When neutral Sc_i in tetragonal ScAsTe (P4/nmm) (supercell of 24 atoms) is calculated with HSE12s, the density of states within about 0.4 eV of the Fermi energy is 0.119 states/eV per atom. When neutral V_C (site 2 of 3) in rhombohedral Nb2Ti3C5 (R-3m) (supercell of 40 atoms) is calculated with BEEF-vdW, the density of states within about 0.4 eV of the Fermi energy is 0.306 states/eV per atom. When orthorhombic Hf2TaZr3GaBi2 (Amm2) is calculated with DFT-HSE06, the density of states within about 0.4 eV of the Fermi energy is 0.418 states/eV per atom. We ran AM05 on rhombohedral Ge2SiC (R3m) and found that its density of states within about 0.4 eV of the Fermi energy is 0.137 states/eV per atom.